Computed values

crystal & space group & system & method & electron affinity [eV] & experiment \\
\hline
Mg$_2$SiO$_4$ & P$\bar{3}$m1 & (10$\bar{1}$0) surface plane, terminated by half a layer of Mg over 2 O, from the bulk band edges & DFT-HSE06 & -2.31 & - \\
Zn$_3$Mn$_3$O$_8$ & C2/m & (20$\bar{1}$) surface plane, terminated by half a layer of Zn over Zn and O, from the bulk band edges & DFT-HSE06 & 3.05 & - \\
tetragonal BaTiO$_3$ & P4mm & (210) surface plane, terminated by half a layer of BaO over TiO$_2$, from the bulk band edges & DFT-r2SCAN & 2.95 & BaTiO3 (P4mm): electron affinity 3.82 eV \\
ScTiSbO$_6$ & P$\bar{3}$1c & (0001) surface plane, terminated by half a layer of Sc over 3 O, from the bulk band edges & DFT-r2SCAN & 5.42 & - \\
EuMoO4F & P21/c & (010) surface, ending in O over O, from the bulk band edges & DFT-r2SCAN & 8.10 & - \\
C$_4$H$_{10}$N$_2$O$_{10}$Zn & C2/c & (001) surface plane, terminated by 2 O over O, N and Zn, from the bulk band edges & DFT-HSE06 & 3.47 & - \\
Ba$_4$SrF$_{10}$ & I4/m & (121) surface plane, terminated by F over 4 F, from the bulk band edges & DFT-r2SCAN & 0.52 & - \\
BaFe$_2$(PO$_4$)$_2$ & P1 & (001) surface plane, terminated by half a layer of Ba over O, P and 3 O, from the bulk band edges & r²SCAN+U & 0.53 & - \\
CaVO2 & R-3m & (21-34) surface, ending in CaVO2 over CaVO2, from the bulk band edges & r²SCAN+U & -0.06 & - \\
C$_{22}$H$_{24}$CuN$_4$O$_4$ & P$\bar{1}$ & (111) surface plane, terminated by half a layer of H over half a layer of H and H, from the bulk band edges & r²SCAN+rVV10 & 3.69 & - \\
chalcostibite CuSbS$_2$ & - & (010) surface plane, terminated by CuSbS$_2$ over CuSbS$_2$, from the bulk band edges & r²SCAN+rVV10 & 4.14 & CuSbS2 (Pnma): electron affinity 3.43 eV (XPS) \\
CsCd$_4$As$_3$ & P4/mmm & (101) surface plane, terminated by half a layer of Cs over Cd, from the bulk band edges & r²SCAN+rVV10 & 2.96 & - \\
LaV(PO$_4$)$_2$ & C2 & (100) surface plane, terminated by O over O, from the bulk band edges & r²SCAN+U & 5.68 & - \\
Ba2Cu2O5 & Pna21 & (011) surface, ending in Ba over O, from the bulk band edges & DFT-r2SCAN & 2.43 & - \\
sulvanite-type Cu$_3$TaTe$_4$ & - & (111) surface plane, terminated by Ta over Te, from the bulk band edges & DFT-HSE06 & 2.45 & - \\
Ba$_5$Hf$_4$S$_{13}$ & I4/mmm & (001) surface plane, terminated by S over Ba, from the bulk band edges & DFT-HSE06 & 3.20 & - \\
Ba$_2$HgS$_3$ & Pnma & (100) surface plane, terminated by Ba over S (out of HgS), Ba, S, Hg (out of HgS) and S, from the bulk band edges & r²SCAN+rVV10 & 1.38 & - \\
CsAuTe & Pmma & (001) surface, ending in CsTe over 2 Au, from the bulk band edges & r²SCAN+rVV10 & 2.28 & - \\
BaCa$_2$Te$_3$ & P$\bar{3}$m1 & (10$\bar{1}$0) surface plane, terminated by Ca (out of CaTe) over Te (out of CaTe) and BaTe, from the bulk band edges & DFT-HSE06 & 1.50 & - \\
Zn$_3$(BO$_3$)(PO$_4$) & Cm & (010) surface plane, terminated by half a layer of Zn over BO$_2$, from the bulk band edges & DFT-r2SCAN & 2.75 & - \\
Ge$_2$SeS & Pmc2$_1$ & (110) surface plane, terminated by SeS over Ge, from the bulk band edges & r²SCAN+rVV10 & 4.23 & - \\
H$_5$As$_3$O$_{10}$ & P$\bar{1}$ & (111) surface plane, terminated by H over half a layer of O, half a layer of O and O, from the bulk band edges & r²SCAN+rVV10 & 4.78 & - \\
TiVF$_6$ & Fm$\bar{3}$m & (110) surface plane, terminated by 2 F over TiVF$_2$, from the bulk band edges & r²SCAN+U & 4.70 & - \\
Hg2(H4TeO6)(H6TeO6)·2H2O & P-1 & (10-1) surface, ending in H over O (out of HO3), half a plane of H and H, from the bulk band edges & DFT-HSE06 & 2.53 & - \\
KTiCl$_3$ & P1 & (01$\bar{1}$) surface plane, terminated by K$_3$Cl$_3$ over Cl, from the bulk band edges & r²SCAN+U+rVV10 & 1.91 & - \\
C$_3$H$_{12}$Li$_2$N$_6$O$_7$S & C2/c & (11$\bar{1}$) surface plane, terminated by H$_3$O over Li, from the bulk band edges & r²SCAN+rVV10 & 0.58 & - \\
zinc-blende MgTe & - & (210) surface plane, terminated by half a layer of Mg over Te, from the bulk band edges & r²SCAN+rVV10 & 3.26 & - \\
Ba$_3$Cr$_2$S$_6$ & R$\bar{3}$c & (11$\bar{2}$0) surface plane, terminated by 2 Ba over 2 S, from the bulk band edges & DFT-r2SCAN & 2.09 & - \\
CrF$_3$ & R$\bar{3}$c & (11$\bar{2}$0) surface plane, terminated by 2 F over F, from the bulk band edges & DFT-HSE06 & 4.91 & - \\
MgHgTe2 & R3m & (11-20) surface, ending in MgHgTe2 over MgHgTe2, from the bulk band edges & r²SCAN+rVV10 & 4.77 & - \\
MgTiIrAl & F$\bar{4}$3m & (100) surface plane, terminated by half a layer of TiAl over MgIr, from the bulk band edges & DFT-HSE06 & 1.90 & - \\
BaBiO$_2$Cl & Cmcm & (101) surface plane, terminated by 0.5 Cl (out of BaBiCl) over O, BaBiCl$_{0.5}$ (out of BaBiCl) and O, from the bulk band edges & DFT-HSE06 & 2.07 & - \\